{"compound": "tetragonal TiTa2Al", "space_group": "P4/mmm", "system": "at the lattice parameters of TiW2Al", "method": "PBEsol", "resistivity times mean free path, ρλ (in the basal plane) [10⁻¹⁶ Ω m²]": 9.165, "resistivity times mean free path, ρλ (along c) [10⁻¹⁶ Ω m²]": 8.185}